{"compound": "zinc selenide (ZnSe)", "system": "Hᵢ defect, most stable configuration on the diffusion path", "method": "GGA-PBEsol", "remark": "not checked against measurements", "relaxation volume (charge +1, Fermi level at the valence band top) [Å³]": 14.9, "relaxation volume (charge +1, Fermi level at the conduction band bottom) [Å³]": 24.7}
{"compound": "hexagonal La₂O₃", "system": "Cu(La) defect, ground-state configuration in each charge state", "method": "HSE06 hybrid DFT", "remark": "not checked against measurements", "relaxation volume (charge -2, Fermi level at the valence band top) [Å³]": 7.6, "relaxation volume (charge -2, Fermi level at the conduction band bottom) [Å³]": 5.9, "slope of the formation energy with tensile biaxial strain in the (001) plane (charge -2, Fermi level at the valence band top) [meV/%]": -77, "slope of the formation energy with tensile strain under uniaxial stress along [100] (charge -2, Fermi level at the valence band top, minimum over orientations) [meV/%]": -15, "slope of the formation energy with tensile strain under uniaxial stress along [100] (charge -2, Fermi level at the valence band top, maximum over orientations) [meV/%]": -9}
{"compound": "gallium nitride (GaN)", "system": "Mgᵢ defect, most stable configuration on the diffusion path", "method": "HSE06 hybrid DFT", "remark": "a rival form or path lies close; not checked against measurements", "relaxation volume (charge +2, Fermi level at the valence band top) [Å³]": 10.9, "relaxation volume (charge +2, Fermi level at the conduction band bottom) [Å³]": 23.1}
{"compound": "wurtzite AlN", "space_group": "P63mc", "system": "Si on Al's site next to interstitial N, in its lowest form at each charge", "method": "r2SCAN meta-GGA", "remark": "not checked against measurements", "relaxation volume (charge +1, Fermi level at the valence band top) [Å³]": 7.5, "relaxation volume (charge +1, Fermi level at the conduction band bottom) [Å³]": 14.2, "slope of the formation energy with tensile biaxial strain in the (001) plane (charge +1, Fermi level at the valence band top) [meV/%]": -117, "slope of the formation energy with tensile strain under uniaxial stress along [100] (charge +1, Fermi level at the valence band top, minimum over orientations) [meV/%]": -89, "slope of the formation energy with tensile strain under uniaxial stress along [100] (charge +1, Fermi level at the valence band top, maximum over orientations) [meV/%]": 52}
{"compound": "indium gallium zinc oxide (InGaZnO₄)", "space_group": "P2/m", "system": "Re(Ga) defect, cation-ordered structure, lowest-energy configuration for each charge state", "method": "r2SCAN meta-GGA", "remark": "not checked against measurements", "relaxation volume (charge +3, Fermi level at the valence band top) [Å³]": 16.5, "relaxation volume (charge +3, Fermi level at the conduction band bottom) [Å³]": 26.0}
{"compound": "monoclinic O₂Zr", "system": "Re(Zr) defect, ground-state configuration in each charge state", "method": "DD-r2SCAN", "remark": "not checked against measurements", "relaxation volume (charge +1, Fermi level at the valence band top) [Å³]": -6.8, "relaxation volume (charge +1, Fermi level at the conduction band bottom) [Å³]": -6.5}
{"compound": "B2 AlNi", "system": "Ir(Ni) defect", "method": "GGA-PBEsol", "remark": "not checked against measurements", "relaxation volume [Å³]": 4.3, "slope of the formation energy with tensile biaxial strain in the (001) plane [meV/%]": -32, "slope of the formation energy with tensile strain under uniaxial stress along [100] [meV/%]": -10}
{"compound": "magnesium oxide (MgO)", "system": "Co(Mg) defect, ground-state configuration in each charge state", "method": "r2SCAN meta-GGA", "remark": "a doubtful electronic state; not checked against measurements", "relaxation volume (charge 0) [Å³]": 0.5}